Calculated properties

We ran DFT (PBEsol) on Rb₂SbBr₆ (rubidium hexabromoantimonate(IV)) (Fm3̄m) and found that its lattice constant a is 10.62 Å, its density is 4.287 g/cm³, its mean distance to the nearest neighbour is 2.917 Å, its shortest distance from Sb to its first shell of neighbours is 2.678 Å and its longest distance from Sb to its first shell of neighbours is 2.678 Å. When it is measured, a = 10.67 Å (K2PtCl6 type).